amorphous In-Zn oxide (In:Zn = 5:1), O atom (bonded to 3 In at 2.02 to 2.12 Å), defect-free, quenched sample 7 by HSE06 on r2SCAN geometries (remark: such values missed their lab check; a learned potential made the glass) -> quadrupole coupling C_Q of ¹⁷O 4.99 MHz
amorphous In-Ga-Zn oxide (In:Ga:Zn = 3:1:1), O atom (bonded to 3 In and 1 Zn; 2.64 Å from the defect) at an O vacancy (charge 0; the missing O was bonded to 2 In and 2 Zn; nearest metals Zn at 1.4 Å, Zn at 1.5 Å, In at 2.4 Å, In at 2.6 Å and Zn at 3.6 Å) by HSE06 on r2SCAN geometries (remark: such values missed their lab check; a learned potential made the glass) -> quadrupole coupling C_Q of ¹⁷O 2.74 MHz